{"formula": "Ag10AuTc(PO4)4", "sg": "I-4", "xc": "r2SCAN meta-GGA", "enthalpy of formation [eV per atom]": -1.19}
{"formula": "Sc2Rh3Al9", "sg": "C2/c", "case": "(10-1) face", "xc": "r2SCAN meta-GGA", "vacuum work function [eV]": 3.89}